First-principles data

formula, symmetry, case, theory, result
Zr2IrGa8, P4/mmm, -, DFT-r2SCAN, E_f -0.5 eV per atom
rhombohedral InNbF₆, "R3̄m, #166", -, DFT-r2SCAN, average QTAIM atomic volume of In 31.5 Å^3; average QTAIM atomic volume of Nb 8.4 Å^3; average QTAIM atomic volume of F 16.3 Å^3
trigonal TlHgUCl₆, "P3̄1c, #163", -, r2SCAN+rVV10, valence-band separation E_v1 − E_v2 within the VBM spin channel 0.00 eV
monoclinic SrCrF₅, "C2/c, #15", -, r2SCAN+U, NN Cr–F separation 1.87 angstrom; NN Sr–F separation 2.37 angstrom
trigonal PdAuGe₂, "P3̄m1, #164", -, DFT-r2SCAN, real part ε_1 of the complex permittivity for 633 nm light -16; imaginary part of the dielectric constant at a wavelength of 633 nm 21
cubic Sr₃Pd₆Sn₂, "Im3̄m, #229", -, DFT-r2SCAN, incompressibility 65 GPa
cubic Ni₂CuGa, "Fm3̄m, #225", -, DFT-r2SCAN, real part ε_1 of the complex permittivity for 633 nm light -5.3; imaginary part of the dielectric constant at a wavelength of 633 nm 14
orthorhombic KPH₄, "Cmcm, #63", -, r2SCAN with spin–orbit coupling, "bandgap (r2SCAN, SOC included) 2.61 eV"
tetragonal ZrCo₄Sn₆, "I4̄2m, #121", -, DFT-r2SCAN, size of the spin moment per cobalt atom with spin-orbit interaction included 0.27 Bohr magnetons; total spin moment (SOC included) 0.91 μB per formula unit
RbAg3SeS, C2/m, -, r2SCAN shifted to the HSE06 gap, real part of the refractive index at 589 nm with the electric field 37° off the a axis 2.69; refractive index along the b axis at 589 nm 2.79; principal refractive index at 589 nm (axis inclined 13° to c) 2.83
monoclinic Cs₂K₂IrO₆, "C2/m, #12", -, DFT-r2SCAN, effective mass m_n* for electrons 15° away from [101̄] 3.3 m0; effective mass m_n* for electrons 16° away from [101] 5.7 m0; electron effective mass along [010] 21 m0
FeZnSb6, C2/m, 121Sb Mössbauer spectrum, r2SCAN+rVV10, average isomer shift relative to InSb -1.33 mm/s
tetragonal ordered Ba₁.₅Sr₀.₅Mg, "P4mm, #99", -, DFT-r2SCAN, "Drude plasma energy ħΩ_p 2.48 eV; rms Fermi velocity ⟨v_F²⟩^(1/2) 3.95 ×10⁵ m/s; ρλ 32.6 ×10⁻¹⁶ Ω m²; ħω_p,min 1.01 eV; largest principal plasma frequency 2.95 eV; product of resistivity and electron mean free path along the most favourable axis 23.3 ×10⁻¹⁶ Ω m²"
trigonal BaYb₂Sb₂, "P3̄m1, #164", -, r2SCAN+rVV10, reflectance at a wavelength of 450 nm 31 %; reflectance at a wavelength of 550 nm 30 %; reflectance at a wavelength of 633 nm 28 %; reflectance at a wavelength of 650 nm 27 %
cubic Y₄NiGa₁₂, "Im3̄m, #229", -, DFT-r2SCAN, incompressibility 85 GPa
Th3SnC, Cmcm, -, DFT-r2SCAN, interband imaginary permittivity ε″ at 3 eV 13; interband imaginary permittivity ε″ at 5 eV 6.6
tetragonal La₂GeMoO₈, "I4̄, #82", -, DFT-r2SCAN, energy separation ΔE to the next valence band 0.00 eV
triclinic BaC₂O₄, "P1̄, #2", -, DFT-r2SCAN, ΔE_hull 77 meV per atom; E_coh 6.06 eV per atom; D_calc 3.73 g/cm³
Ra2H2S, P-3m1, -, DFT-HSE06, calculated energy gap 3.3 eV
tetragonal Y₂ZnSi₂, "P4/mbm, #127", -, DFT-r2SCAN, number of electrons in occupied 4d states per Y atom 2.3; occupied Y 4d band center relative to the Fermi level -2.36 eV; number of electrons in occupied 3d states per Zn atom 9.9; occupied Zn 3d band center relative to the Fermi level -7.42 eV; number of electrons in occupied 3p states per Si atom 3.2; occupied Si 3p band center relative to the Fermi level -2.97 eV
SrMgPd2In4, Amm2, -, DFT-r2SCAN, resistivity–mean free path product along the worst axis 24.5 ×10⁻¹⁶ Ω m²
orthorhombic BaPt₂Zn₅, "Immm, #71", -, DFT-r2SCAN, interband imaginary permittivity ε″ at 3 eV 5.7; interband imaginary permittivity ε″ at 5 eV 5.6
rhombohedral Cs₄MnF₆, "R3̄c, #167", -, r2SCAN+U, NN Mn–F separation 2.15 angstrom; NN Cs–F separation 2.89 angstrom
triclinic Li₂PaWO₆, "P1̄, #2", -, DFT-r2SCAN, average QTAIM atomic volume of Li 3.0 Å^3; average QTAIM atomic volume of Pa 16.1 Å^3; average QTAIM atomic volume of W 9.5 Å^3; average QTAIM atomic volume of O 14.2 Å^3